| Crystal | Space group | System | Theory | Remark | Result |
|---|---|---|---|---|---|
| Ge3SiO8 | Cmmm | - | r2SCAN+rVV10 | - | energy relative to the Immm ordering -3.402 meV atom⁻¹ |
| RbBr₂Cl | P4/mmm, #123 | - | DFT (r2SCAN) | - | theoretical E_g (direct) 1.995 eV |
| CoNi4Cu5 | P-6m2 | at 10 GPa | DFT (PBE) | - | theoretical bandgap energy 0.00 eV |
| KAu₃S₂ | C2/m, #12 | - | DFT (r2SCAN) | doubtful: it includes the strain energy of another functional's geometry | formation energy per atom -0.38 eV/atom |
| VNiCu | Imm2, #44 | -3% strain applied along the [001] axis | vdW-DF-cx | - | average Fermi velocity 3.767 10⁵ m/s |
| HfZrSi2O8 | I-4m2 | -4.5% biaxial strain in the (110) plane, other dimensions held | DFT (PBE) | - | theoretical bandgap energy 5.19 eV |
| ordered Zr₀.₂₅Ti₀.₇₅Si | P2₁/m, #11 | +2.25% strain applied along the [010] axis | DFT (PBEsol) | - | average volume per atom 15.4 A^3/atom |
| GaAlNAs | P3m1, #156 | - | DFT (PBE) | - | electronic DOS in a window of about ±0.2 eV centered on the Fermi energy 0.148 states/eV per atom; average Fermi velocity 4.049 10⁵ m/s |
| Rh₂NiCu | Cm, #8 | - | DFT (PBE) | - | electronic DOS in a window of about ±0.2 eV centered on the Fermi energy 1.457 states/eV per atom; average Fermi velocity 2.049 10⁵ m/s |
| Sn₂TiSiO₈ | I4̄m2, #119 | - | DFT (PBEsol) | - | conduction-band effective mass 0.43 m₀ |
| Mg₂Ni | Fm3̄m, #225 | - | LAK | doubtful: it includes the strain energy of another functional's geometry | E − E(P6222) 277.3 meV atom⁻¹ |
| CrSbO₄ | Cmcm, #63 | - | SCAN | not the ground state | direction-averaged hole mass m_h (harmonic mean) 1.887 m₀; highest spin moment of any atom 2.809 Bohr magnetons |